Simulation summary

GaLa3P4 (space group #156) / r²SCAN+rVV10 / computed band gap: 0.00 eV
Ni5B3 (space group #140) / r2SCAN / computed band gap: 0.00 eV
GaNb15 (space group #221), spin polarisation off / r2SCAN / computed band gap: 0.00 eV
AlSbSiO6 (space group #143) / r²SCAN+rVV10 / computed band gap: 2.24 eV
NbCrLi2O4 (space group #194) / HSE06 / computed band gap: 2.63 eV
MoCu5O4 (space group #15) / r2SCAN / computed band gap: 0.00 eV
ZnAuF3 (space group Pmma) / r2SCAN / computed band gap: 1.14 eV
NbAgSrO4 (space group #15) / r2SCAN / computed band gap: 2.64 eV
SbB2O3F3 (space group #4) / HSE06 / computed band gap: 6.62 eV
Sn3SbAs (space group #160) / r²SCAN+rVV10 / computed band gap: 0.00 eV
cubic BaZrO3 (space group Pm-3m) / r²SCANh / computed band gap: 4.57 eV [experiment: band gap = 5.33 eV (cubic perovskite)]
InSbTe3 (space group #160) / r²SCAN+rVV10 / computed band gap: 0.11 eV
NiTiGe half-Heusler / r2SCAN / computed band gap: 0.75 eV
Mn4Tl4KCs7Br12Cl12 (space group #8) / HSE06 / computed band gap: 0.94 eV
MoScSbO6 (space group #2) / r²SCAN+rVV10 / computed band gap: 2.79 eV
Ga5Si (space group #15) / r2SCAN / computed band gap: 0.00 eV
ZnFeP2 (space group #194) / HSE06 / computed band gap: 0.00 eV
WAl2O6 (space group #60) / r2SCAN / computed band gap: 2.97 eV
CoMg2O4 (space group #227) / HSE06 / computed band gap: 2.58 eV
LiCo11O12 (space group C2/m) / r²SCAN+U / computed band gap: 0.61 eV
RuSn2Se6 (space group #6) / r²SCAN+rVV10 / computed band gap: 0.12 eV
Al2FeTa (space group #129) / r2SCAN / computed band gap: 0.00 eV
Nb8C (space group #12) / r2SCAN / computed band gap: 0.00 eV
AgCO2F2 (space group P21/c) / HSE06 / computed band gap: 2.79 eV